| Crystal | Symmetry | Theory | Frequency of the highest polar LO mode [cm^-1] |
|---|---|---|---|
| Ca2TeO5 | C2/c | r²SCAN | 786 |